DFT-r2SCAN gives a (22-3)-oriented Sn3Cu3Ir4Zr4Sc3Sb4 surface (space group C2) (remark: may be polar) a surface energy per unit area of 1.66 J m-2.

DFT-r2SCAN gives a (101)-oriented Re2Ti surface (space group I4/mmm) a surface energy per unit area of 3.61 J m-2.

DFT-r2SCAN predicts that a (331)-oriented cubic Laves phase lanthanum dialuminide surface (space group Fd-3m) has a surface energy per unit area of 1.11 J m-2.

DFT-r2SCAN gives the (010) surface of Nd2AlN3 (space group C2/c) a surface energy per unit area of 1.34 J m-2.